DFT results

With hybrid DFT (HSE06), we obtain for Ag<sub>5</sub>Al<sub>3</sub> (space group C2/m) a calculated E<sub>gap</sub> of 0.0 eV.
With DFT (PBEsol), we obtain for a (100)-oriented film of SrCuO<sub>2</sub> (around 9 Å in thickness) an average DOS within approximately ±0.2 eV of the Fermi level of 0.255 states/eV per atom.